Calculated properties

crystal, case, functional, remark, result
"amorphous Si3N4, surface groups: 4.3 NH2/nm² + 4.3 NH/nm²", "bis(ethylcyclopentadienyl)ruthenium adsorbed on a full inhibitor layer of CF3COOH (bound by CF3COOH + NH2* → C2O2F3* + NH3; 3.4 per nm²), lateral cell area: 1.16 nm²", transition-state theory on rev-vdW-DF2//r2SCAN+rVV10, not checked against measurements; one patch of a glass that a learned potential made; the slab has a lower form; with estimated vibrations, log10 of the molecular desorption rate constant in s⁻¹ at 150 °C 12.7
bare W(110), "tetrakis(dimethylamido)hafnium adsorbed on a full inhibitor layer of 3-hexyne (bound by hexyne → C6H9* + ½ H2; 3.4 per nm²), less one molecule per cell,, 1.48 nm² cell", transition-state theory on rev-vdW-DF2//r2SCAN+rVV10, not checked against measurements; with estimated vibrations, log10 of the molecular desorption rate constant in s⁻¹ at 150 °C 11.8
"Si(100)-(2×1), with one H on each dimer atom", "PCl3 adsorbed, 1.18 nm² cell", transition-state theory on ωB97M-V//r2SCAN+rVV10, not checked against measurements, log10 of the molecular desorption rate constant in s⁻¹ at 150 °C 12.5
pristine (100) surface of TiN, "MoO2Cl2 adsorbed on a full inhibitor layer of benzotriazole (bound by benzotriazole → C6H4N3* + ½ H2; 5.0 per nm²), less one molecule per cell,, lateral cell area: 1.78 nm²", transition-state theory on optB88-vdW//r2SCAN+rVV10, not checked against measurements; it binds more strongly between the inhibitors; its electronic state is in doubt; with estimated vibrations, log10 of the molecular desorption rate constant in s⁻¹ at 250 °C 12.9
clean Cu(111), "H2O adsorbed on a full inhibitor layer of acetic acid (bound by AcOH → C2H3O2* + ½ H2; 6.7 per nm²), lateral cell area: 1.48 nm²", transition-state theory on r2SCAN+rVV10, this method missed its lab check on layers' densities and losses; includes a rearrangement of the surface, log10 of the molecular desorption rate constant in s⁻¹ at 150 °C 12.4
clean Ru(0001), "tricarbonyl(trimethylenemethane)ruthenium adsorbed on a full inhibitor layer of ethanol (bound by EtOH → C2H5O* + ½ H2; 5.7 per nm²), less one molecule per cell,, lateral cell area: 1.57 nm²", transition-state theory on optB88-vdW//r2SCAN+rVV10, not checked against measurements; it binds more strongly between the inhibitors; with estimated vibrations, log10 of the molecular desorption rate constant in s⁻¹ at 150 °C 12.6
amorphous SiO2 surface with an OH density of 4.1 nm⁻², "tetrakis(dimethylamido)titanium adsorbed on a full inhibitor layer of bis(dimethylamino)dimethylsilane (bound by SiMe2(NMe2)2 + H* → SiC4H12N* + C2H7N; 2.1 per nm²), lateral cell area: 1.45 nm²", transition-state theory on ωB97M-V//r2SCAN+rVV10, not checked against measurements; one patch of a glass that a learned potential made; the slab has a lower form; with estimated vibrations, log10 of the molecular desorption rate constant in s⁻¹ at 150 °C 10.7; log10 of the molecular desorption rate constant in s⁻¹ at 250 °C 12.3
amorphous HfO2 surface with an OH density of 6.7 nm⁻², "methoxo(methyl)bis(methylcyclopentadienyl)hafnium adsorbed on a full inhibitor layer of acetylacetone (enol) (bound by Hacac + OH* → C5H7O2* + H2O; 3.3 per nm²), lateral cell area: 1.19 nm²", transition-state theory on rev-vdW-DF2//r2SCAN+rVV10, not checked against measurements; one patch of a glass that a learned potential made; with estimated vibrations, log10 of the molecular desorption rate constant in s⁻¹ at 150 °C 12.1
amorphous Al2O3 with 7.2 × 10¹⁴ F atoms/cm², "full inhibitor layer of (dimethylamino)trimethylsilane (bound by SiMe3(NMe2) → SiMe3(NMe2)*), 1.11 nm² surface unit cell, packing density 0.9 molecules/nm²", transition-state theory on ωB97M-V//r2SCAN+rVV10, r2SCAN+rVV10 missed its lab check on layers' densities and losses; one more molecule would fit; one patch of a glass that a learned potential made; the slab has a lower form, log10 of the molecular desorption rate constant in s⁻¹ at 150 °C -2.1; log10 of the molecular desorption rate constant in s⁻¹ at 250 °C 2.1; log10 of the molecular desorption rate constant in s⁻¹ at 350 °C 4.9; log10 of the molecular desorption rate constant in s⁻¹ at 450 °C 6.9
bare Mo(110), "Mo(CO)6 adsorbed on a full inhibitor layer of butylphosphonic acid (bound by BuPO3H2 → PC4H10O3* + ½ H2; 5.9 per nm²), less one molecule per cell,, 1.54 nm² cell", transition-state theory on r2SCAN+rVV10, not checked against measurements; the reference layer relaxed to a lower form; with estimated vibrations, log10 of the molecular desorption rate constant in s⁻¹ at 150 °C 12.5